DFT results

RPBE on r2SCAN geometries predicts that one impact of a neutral 35 eV Ar atom on fluorine-terminated silicon (100) in the 2×1 reconstruction (one F at each end of every dimer) (0° incidence, targeted 0.1 Å from the highest atom, which is F, passing 0.11 Å from F 1.5 Å over the top and 0.60 Å from Si level with the top, 0 K slab) (remark: not checked against measurements; a longer run might end differently; one trajectory, not a mean) has a residual energy change ΔE (relaxed slab and departed species at rest minus unperturbed slab and free projectile) of 3.18 eV.

BEEF-vdW on rev-vdW-DF2 geometries predicts that an ordered monolayer of the thiol C12H23F3S (R-SH → RS* + H*, R = 12,12,12-trifluorododecyl, H* on a surface anion) on pristine (10-10) face of AlN (remark: this kind of calculation missed its lab check) has an optimal packing density among 2.59, 3.24 and 4.32 (lowest energy per molecule) of 3.24 molecules/nm².

r2SCAN ΔSCF on r2SCAN+rVV10 geometries predicts that a Cl atom (bonded to Cl; accepting an H bond from N) of intact adsorbed Cl2 on amine-functionalized monoclinic HfO2(001) bearing 3.8 bridging NH2 and 3.8 bridging OH groups per square nanometer (at a coverage of 0.95/nm²) (remark: its lab check passed, but had no case like this; the surface is metastable, as it has a lower form; at best metastable, as a reacted form is lower; a bond of the surface opens) has a Cl 2p3/2 BE (vs. E_vac of the adsorbate-free surface, one-point calibration to experiment) of 201.92 eV.

r2SCAN + T-matrix and Boltzmann transport predicts that an As_i center in wurtzite zinc monoxide (direction-averaged, defect charge +3, carrier-phonon scattering not included) (remark: this method missed its lab check on dopants that give free carriers; the defect's scattering is probably a little low; its structure depends on the supercell's size) has a n_defect for a 10% reduction in κL at 300 K of 4.8e+18 per cm³ and a n_defect for a 50% reduction in κL at 300 K of 6.7e+19 per cm³.

r2SCAN+rVV10 gives the band of the bend of OH bonded to two Al and Ru (mixed with the bend of OH bonded to two Al; the highest in wavenumber of 3 such; one mode per cell) at the reacting site after the step O-H* + Ru(EtCp)2 → O-Ru(EtCp)* + EtCpH on α-Al2O3(0001) (hydroxylated, bridging OH: 15.3 nm⁻²) (1.4 nm² supercell) (remark: the product may have lower forms) a relative weight of the specified vibration in the band of 58 %.

HSE predicts that defect complex V_In + 2 H near the heterointerface of an amorphous HfO2 film on amorphous In2O3 (distance from interface 1 into the amorphous In2O3: 3.0 Å) (remark: one site in one model) has a total spin moment in charge state 0 of 1 Bohr magnetons and a Hirshfeld spin population of the most spin-polarized atom, O, charge state 0 of 0.69 Bohr magnetons.

r²SCAN gives a Zn atom (bonded to 4 O; 2.93 Å from the defect) at interstitial H (charge -1; as H on metal; nearest metals Zn at 1.6 Å, Zn at 1.7 Å, Ga at 2.5 Å, Zn at 2.9 Å and Zn at 2.9 Å) in amorphous gallium zinc oxide with an atomic Ga:Zn ratio of 1:2 (remark: such values missed their lab check; a learned potential made the glass; usually not the lowest form at this charge; includes a lasting rearrangement of the glass) a QCC C_Q for Zn-67 of 14.1 MHz and an EFG tensor asymmetry of 0.81.

optB86b-vdW predicts that a bilayer of ZrSSe (Se-Zr-S from the bottom) on SnS2 in AbC BcA stacking (sites lettered from the bottom, anions in capitals, strained to a common lattice) (remark: not checked against measurements; sensitive to the choice of valence shells) has a stacking energy relative to AbC AbC of 19.69 meV per unit cell and a d_int (distance between the layers' facing atomic planes) of 3.057 Å.

RPBE//rev-vdW-DF2 predicts that adsorbed atomic H on Si-terminated NiSi2(111) precovered with 5.2 × 10¹⁴ Cl atoms/cm² (1.15 nm² surface supercell) (remark: the same calculation in rev-vdW-DF2 missed its lab check on clean surfaces) has a ΔE_form, H2(g) reference of -0.15 eV and an E_ads − E_ads(clean surface), positive if weaker of 0.07 eV.

ωB97M-V//ωB97X-D3(BJ) gives the gas-phase dissociative ionization e⁻ + Ti(NH2)3(NMe2) → Ti(NH2)3 + NMe2⁺ (rearranged) + 2 e⁻ (remark: not checked against measurements; unsure, as CCSD(T) disagrees) a thermochemical threshold Eth(0 K) of 8.80 eV.

r2SCAN-D4//ωB97X-D3(BJ) gives the gas-phase dissociative electron attachment e⁻ + YH(NMe2)2 → YH(NMe2)⁻ + NMe2 (remark: not checked against measurements) a thermochemical threshold Eth(0 K) of 2.87 eV.

GGA-PBEsol predicts that a lone O adatom on an octahedrally coordinated (1T) PtSe2 monolayer (remark: the same calculation in r2SCAN+rVV10 missed its lab check on barriers) has an adatom migration barrier for hopping in the most favourable direction of 1.170 eV.

transition-state theory on PBEsol gives In/β-Si3N4(0001) (single adatom, clean surface) (remark: the same calculation in r2SCAN+rVV10 missed its lab check on barriers; the adatom is metastable, as it's lower once it enters or rearranges the surface; the surface is metastable, as it has a lower form; the prefactor is assumed, and may be tenfold off) a surface-diffusion hop rate per path, lowest-barrier direction, 25 °C of 380000 s⁻¹, a surface-diffusion hop rate per path, lowest-barrier direction, 100 °C of 1.3e+07 s⁻¹, a surface-diffusion hop rate per path, lowest-barrier direction, 250 °C of 8.4e+08 s⁻¹ and a surface-diffusion hop rate per path, lowest-barrier direction, 400 °C of 8.9e+09 s⁻¹.

r²SCAN gives an O atom (bonded to 3 Ga at 1.78 to 2.03 Å) in amorphous indium gallium oxide with an atomic In:Ga ratio of 1:5 (defect-free, melt-quenched sample 3) (remark: such values missed their lab check; a learned potential made the glass) a ¹⁷O quadrupolar coupling constant C_Q of 4.84 MHz and an EFG tensor asymmetry of 0.41.

optB88-vdW on rev-vdW-DF2 geometries predicts that an ordered monolayer of the phosphonic acid C6H7O3P (R-PO(OH)2 → RPO3* + H2, R = phenyl) on Ta(110) (clean surface) (surface density 5.21 molecules per nm², 2 in each cell) (remark: not checked against measurements; noisy by about 0.05 eV) has a bare-substrate work function of 4.99 eV.

HISS predicts that a single O vacancy in the near-interface region of an amorphous SiO2/(010)-oriented β-Ga2O3 structure (0.8 Å into the β-Ga2O3 from interface 1, at a site bonded to 2 Ga + 1 Si) (remark: one site in one model; shallow levels aren't counted; includes a wider rearrangement of the stack) has a stable charge state at EF = VBM of β-Ga2O3 of 2 e and a thermodynamically stable charge state with Fermi level at the conduction band edge of β-Ga2O3 of 0.00 e.